According to r²SCAN ΔSCF on r²SCAN+rVV10 geometries, a C atom (in C2H3O; bonded to 3 H and C) of reacted acetic acid (split into C2H3O (on Co and Si) and OH (on Si)) on clean CoSi₂(111) surface with Si–Co–Si trilayer termination (adsorbate coverage of 0.91 per nm²) (remark: not checked against measurements; other products may be lower) has a core-level C 1s binding-energy shift (relative to C bonded to 3 H and C in gaseous AcOH, after adding the adsorbate-free surface's work function) of -1.93 eV, an initial-state part of the C 1s shift (relative to C bonded to 3 H and C in gaseous AcOH, after adding the adsorbate-free surface's work function) of 0.56 eV and a final-state (screening) part of the C 1s shift (relative to C bonded to 3 H and C in gaseous AcOH, after adding the adsorbate-free surface's work function) of -2.49 eV.
According to DFT (PBEsol), Cu(110) has a work function of 4.48 eV.
At the HSE06 (partly with r²SCAN force constants) + T-matrix and Boltzmann transport level, magnesium in an interstitial position (Mgᵢ) in beta-Si₃N₄ (charge +2, defect conc. 1E20 cm-3, w/o free-carrier scattering) (remark: the same calculation in r2SCAN missed its lab check on dopants that give free carriers; the defect's scattering is probably a little low; this method makes the pure crystal's conductivity far too high; rough, as an atom is too loosely held to be harmonic) shows a mean phonon-defect scattering rate from the force-constant change alone (2 THz) of 0.48 ns⁻¹, a mean phonon-defect scattering rate from the force-constant change alone (3 THz) of 5.7 ns⁻¹, a mean phonon-defect scattering rate from the force-constant change alone (4 THz) of 5.5 ns⁻¹, a mean phonon-defect scattering rate from the force-constant change alone (6 THz) of 14 ns⁻¹, a mean phonon-defect scattering rate from the force-constant change alone (8 THz) of 37 ns⁻¹ and a mean phonon-defect scattering rate from the force-constant change alone (12 THz) of 51 ns⁻¹.
According to DFT (PBEsol), t-phase Hf₀.₅Zr₀.₅O₂ (P42/nmc) with 9.38% Be (cation-site basis) and 4.69% compensating O vacancies (O-site basis) (fully relaxed, single Zr₁₅Hf₁₄Be₃O₆₁ SQS) (remark: not checked against measurements) has a shortest edge of the pseudocubic cell of 5.038 Å, a middle edge of the pseudocubic cell of 5.050 Å and a longest edge of the pseudocubic cell of 5.151 Å.
According to DFT (PBEsol), wurtzite AlN:Hf with 6.25% cation-site substitution and 2.08% of cation sites vacant for charge compensation ((0001) growth plane, +1% biaxial strain, disorder represented by a single quasi-random Al₄₄Hf₃N₄₈ supercell) (remark: the same calculation in r2SCAN+rVV10 missed its lab check) has an electromechanical coupling kt² of 14.0 %.
According to r²SCAN+rVV10, the anatase polymorph of TiO₂ with substitution of 2 Ti by Y and 2 O by Cl in every 8 formula units (minimum-energy configuration among those examined, no residual stress, sp. gr. P1̄) (remark: not checked against measurements; functionals give different forms of the anatase cell) has a mean bond length of Y of 2.270 Å, a shortest bond of Y of 2.178 Å, an effective coordination number of Y of 5.1, a largest displacement of Y from its ideal site of 0.54 Å, a mean bond length of Ti of 1.919 Å and a shortest bond of Ti of 1.776 Å.
According to rev-vdW-DF2, AlH₃I adspecies on the Al termination of Al₃Ti(110) (remark: this method missed its lab check; some starts fell apart, so it may be short-lived) has a formation energy (against Al(s), HI(g) and H2(g)) of -2.17 eV.
At the RPBE-D3//r²SCAN+rVV10 level, Mo(NMe2)4 adsorbed on amorphous SiO2 with 4.1 Si-CH3 per nm² (intact molecule, surface coverage 0.69 nm^-2) (remark: not checked against measurements; one small patch, and a learned potential made the glass) shows an adsorption energy (negative if bound) of -0.75 eV.
At the PBEsol ΔSCF on HSE06 geometries level, a Si atom (bonded to 1 H at 1.48 Å and 4 O at 1.69 to 1.79 Å; bonded to the added H; 4.3 Å into the amorphous SiO2 from the interface) at interstitial H (charge -1; 5.2 Å into the amorphous SiO2 from the interface) in a stack of m-HfO₂(001) on a-SiO₂ (remark: atoms' shifts narrowly missed their lab check; one small model of the interface; the frozen core made Si's shifts 12% too large in test molecules) shows a core-level Si 2p binding-energy shift (relative to the same atom without the defect) of -1.91 eV, an initial-state part of the Si 2p shift (relative to the same atom without the defect) of -1.69 eV and a final-state (screening) part of the Si 2p shift (relative to the same atom without the defect) of -0.22 eV.
At the r²SCAN+rVV10 level, MeOH adsorbed on Si(110), with one H on each top Si atom (intact molecule, surface coverage 0.80 nm^-2) shows a deformation energy of the surface of 0.01 eV, a deformation energy of the adsorbate of 0.00 eV, an interaction energy of the deformed adsorbate and surface of -0.24 eV, a nonlocal dispersion term of the adsorption energy of -0.11 eV, a zero-point energy change on adsorption of 0.02 eV and a highest harmonic wavenumber of the adsorbate of 3792 cm-1.
According to scalar-relativistic CCSD(T), an isolated system of one neutral zirconium atom and one neutral iodine atom (lowest state identified, atoms colliding head-on, vs. initial relative kinetic energy) (remark: not checked against measurements) has a distance of closest approach (at 30 eV) of 1.575 Å, a distance of closest approach (at 300 eV) of 0.968 Å, a distance of closest approach (at 1000 eV) of 0.707 Å and a distance of closest approach (at 3000 eV) of 0.503 Å.
According to ωB97M-V/SMD//B3LYP-D4, the breaking of the Ge-O bond in a cluster model of GeO₂, Ge(OH)₂F-OGe(OH)₃, on reaction with OH⁻ in the aqueous phase (3 additional explicit H₂O, etchant at 1 mol L⁻¹, associative reaction path) (remark: this method missed its lab check) has a gas-phase electronic part of the Gibbs energy barrier at 25 °C of 34.5 kJ/mol, a continuum solvation part of the Gibbs energy barrier at 25 °C of 20.2 kJ/mol, a zero-point part of the Gibbs energy barrier at 25 °C of -0.3 kJ/mol, a thermal enthalpy part of the Gibbs energy barrier at 25 °C of -3.4 kJ/mol and an entropic (-TΔS) part of the Gibbs energy barrier at 25 °C of 6.6 kJ/mol.
At the RPBE level, Cl substituting for Si at the coincidence interface of tetragonal MoSi2(110) with Ti(0001) (0.71 nm² of interface per solute atom, supercell with 4:9 surface cells, rotation angle 0.1°, in-plane strains in Ti of 2.8% and 2.5%) (remark: not checked against measurements; an idealized interface, with no sites tried inside the Ti; a lower structure may exist; a lower, rearranged form isn't counted) shows a segregation energy from a substitutional site in bulk MoSi2 (negative if bound) (most stable site) of -1.67 eV.
According to DFT-LDA, polar orthorhombic ZrO₂ (space group 29) with cation-site Mg at 3.12% and compensating O vacancies on 1.56% of the O sublattice ((111) thin film, in-plane biaxial strain +1%, one Zr₃₁MgO₆₃ quasirandom supercell, homogeneous ferroelectric switching along the polar/spacer layer-exchange path) (remark: not checked against measurements) has a switching barrier of 36.7 meV per formula unit, an energy of the reversed state relative to the start, with the dopants left in place of 18.4 meV per formula unit and a spontaneous polarization (half the charge switched along c) of 49.9 μC/cm².
According to DD-RSH-CAM, ruthenium in an interstitial position (Ruᵢ) in γ-InSe (remark: a lower state may be missing; this method missed its lab check on levels) has a zero phonon line (electron capture at charge +1) of 1.00 eV, a relaxation energy (electron capture at charge +1) of 0.25 eV, a mean phonon energy (electron capture at charge +1) of 20 meV, a lower bound on the Huang Rhys factor (electron capture at charge +1) of 12.6, a classical barrier to nonradiative capture (electron capture at charge +1) of 0.55 eV and an emission peak if radiative (electron capture at charge +1) of 0.75 eV.
According to r²SCAN with HSE06 band edges, tungsten incorporated on the silicon sublattice (W_{Si}) in zinc-blende Ge₀.₅Si₀.₅ (remark: a charge may not be stable; a further charge may be stable) has a highest stable charge of 0.00 e and a lowest stable charge of -1 e.